Simulation summary

Within HSE06, BaAs$_{2}$Te$_{2}$Se$_{6}$ in No. 2 is found to have a formation energy of -0.4 eV/atom.
MoW$_{2}$ZrS$_{8}$ in No. 25 was studied in rSCAN (remark: doubtful: it includes the strain energy of another functional's geometry), where its formation energy equals -1.0 eV/atom.
Ir$_{2}$HfSc in No. 139 was studied in r²SCAN, where its formation energy equals -1.1 eV/atom.
BaIn2Te4 in P4/nbm was studied in vdW-DF3-opt2 (remark: doubtful: it includes the strain energy of another functional's geometry), where its formation energy equals -0.8 eV/atom.
HfRh3Ge2 in P63/mmc was studied in r2SCAN+SOC (remark: doubtful: it includes the strain energy of another functional's geometry), where its formation energy equals -0.8 eV/atom.
TaNbC2 in I41/amd was studied in HSE06 (remark: doubtful: it includes the strain energy of another functional's geometry), where its formation energy equals -0.7 eV/atom.
CdAl4SbAs3Se in Pm was studied in r2SCAN+D3(BJ) (remark: doubtful: it includes the strain energy of another functional's geometry), where its formation energy equals -0.5 eV/atom.
Within GGA-PBEsol, Mn5FeCo6 in Cmmm is found to have a formation energy of 0.0 eV/atom.
MgCaLiSiN$_{3}$ in No. 12 was studied in HSE06, where its formation energy equals -1.1 eV/atom.
Within r²SCAN, Bi$_{2}$AuPt in No. 166 is found to have a formation energy of -0.1 eV/atom.
Zr2PdSi2 in Immm was studied in LDA (remark: doubtful: it includes the strain energy of another functional's geometry), where its formation energy equals -1.0 eV/atom.
NbScO$_{4}$ in No. 12 was studied in GGA-PBEsol, where its formation energy equals -3.1 eV/atom.
Within optPBE-vdW, Al$_{5}$Rh$_{4}$Ru in No. 123 (remark: doubtful: it includes the strain energy of another functional's geometry) is found to have a formation energy of -1.0 eV/atom.
ZnAg$_{2}$La in No. 166 was studied in HSE06 (remark: doubtful: it includes the strain energy of another functional's geometry), where its formation energy equals -0.2 eV/atom.
IrSnSe4 in C2/m was studied in r2SCAN+D3(BJ)-ATM, where its formation energy equals -0.4 eV/atom.
Within GGA-PBEsol, Au$_{3}$NiAs$_{8}$ in No. 148 is found to have a formation energy of -0.1 eV/atom.
TiZrLi$_{4}$O$_{6}$ in No. 5 was studied in vdW-DF-cx, where its formation energy equals -3.0 eV/atom.
Within OFR2, Sc2GeTe4 in P-1 (remark: doubtful: it includes the strain energy of another functional's geometry) is found to have a formation energy of -0.9 eV/atom.
Within GGA-PBEsol, Ga$_{3}$InBNP$_{4}$ in No. 8 is found to have a formation energy of -0.2 eV/atom.
Within PET-OMat-S (machine-learned potential), Cd$_{4}$MgS$_{5}$ in No. 82 is found to have a formation energy of -0.8 eV/atom.
Within r²SCAN, Fe$_{4}$La$_{4}$Si$_{3}$Ge$_{5}$ in No. 8 is found to have a formation energy of -0.5 eV/atom.
In7Ag in P-6m2 was studied in vdW-DF-cx (remark: doubtful: it includes the strain energy of another functional's geometry), where its formation energy equals 0.1 eV/atom.
Ru$_{4}$WTi$_{5}$ in No. 123 was studied in PET-OMAD-S (machine-learned potential), where its formation energy equals -0.6 eV/atom.
β-tridymite SiO$_{2}$ in No. 194 was studied in MACE-MPA-0 (machine-learned potential), where its formation energy equals -3.0 eV/atom. Experimentally, SiO2 (alpha, P3121) has a formation enthalpy of -3.1471 eV/atom (298 K).
In$_{5}$LiS$_{4}$Se$_{4}$ in No. 111 was studied in PET-OMAD-S (machine-learned potential), where its formation energy equals -0.6 eV/atom.
Within SevenNet-l3i5 (machine-learned potential), Ni$_{2}$Cu$_{3}$Rh$_{3}$ in No. 38 is found to have a formation energy of 0.1 eV/atom.
TaAuS$_{3}$ in No. 63 was studied in r²SCAN, where its formation energy equals -0.7 eV/atom.
SnCuAg$_{2}$Se$_{4}$ in No. 82 was studied in GAM (remark: doubtful: it includes the strain energy of another functional's geometry), where its formation energy equals -0.1 eV/atom.
In$_{3}$Zr$_{2}$Sc in No. 65 was studied in HSE06 (remark: doubtful: it includes the strain energy of another functional's geometry), where its formation energy equals -0.4 eV/atom.
Within HSE06, Sn$_{2}$Pd$_{4}$Ca in No. 140 (remark: doubtful: it includes the strain energy of another functional's geometry) is found to have a formation energy of -0.8 eV/atom.
Within GGA-PBEsol, Al$_{5}$CuMn$_{4}$ in No. 123 is found to have a formation energy of -0.2 eV/atom.
Within GGA-PBEsol, IrSc$_{3}$O in No. 167 is found to have a formation energy of -1.7 eV/atom.